Within DFT (PBEsol), a (100)-oriented surface of monoclinic Al₂InSb₃ in C2 (film thickness 13.3 Å) is found to have an electron affinity of 4.09 eV.
The (010) surface of Ge6TeSe5 in Cm (11.9 Å film) was studied in r2SCAN meta-GGA, where its electron affinity equals 4.13 eV.
The (100) surface of Li2RaSnSe4 in I-42m (3.6 Å film) was studied in HSE06 hybrid DFT, where its electron affinity equals 3.53 eV.
Within EV93, a (100)-oriented surface of orthorhombic TaZrN₃ in Pnma (film thickness 5.7 Å) is found to have an electron affinity of 3.54 eV.
Within HSE06 hybrid DFT, a (112̄0)-oriented surface of rhombohedral SrCsBr₃ in R3c (film thickness 16.7 Å) is found to have an electron affinity of 2.02 eV.
A (100)-oriented surface of monoclinic FeYF₆ in C2/m (film thickness 7.9 Å) was studied in HSE06 hybrid DFT, where its electron affinity equals 7.99 eV.
The (010) surface of MgCd3S2Te2 in Cm (4.3 Å film) was studied in HSE06 hybrid DFT, where its electron affinity equals 3.14 eV.
A slab model of the (001) surface of AgYS₂ (with a thickness of about 12 Å, orientation given in the ordered crystal's own axes) was studied in r2SCAN meta-GGA, where its electron affinity equals 3.42 eV.
Within rVV10, a 2D sheet of trigonal ZnSnSSe in P3m1 (2-layer) (remark: doubtful) is found to have an electron affinity of 4.17 eV.
A (100)-oriented surface of tetragonal Zn₂AgBO₄ in I4̄2m (film thickness 9.5 Å) was studied in HSE06 hybrid DFT, where its electron affinity equals 5.14 eV.
A (001)-oriented surface of monoclinic PbSeO₄ in P2₁/c (film thickness 3.5 Å) was studied in r2SCAN+rVV10, where its electron affinity equals 3.13 eV.
Experimentally, Al2O3 (phase not stated) has an electron affinity of 1.92 eV. A (001)-oriented surface of monoclinic Al₂O₃ in P2₁/c (film thickness 5.0 Å) was studied in r2SCAN+D3(BJ)-ATM, where its electron affinity equals 2.66 eV.
A (112̄0)-oriented surface of hexagonal HNiOCl in P6₃mc (film thickness 6.6 Å) was studied in r2SCAN+rVV10, where its electron affinity equals 4.83 eV.
Within HISS, a (112̄0)-oriented surface of rhombohedral InCdAsS in R3m (film thickness 10.6 Å) is found to have an electron affinity of 3.92 eV.
A (100)-oriented surface of tetragonal Cd₅STe₄ in I4̄m2 (film thickness 6.8 Å) was studied in DFT (PBEsol), where its electron affinity equals 4.05 eV.
Within rev-vdW-DF2, the (11-20) surface of CsIBr2 in R-3m (16.1 Å film) is found to have an electron affinity of 4.23 eV.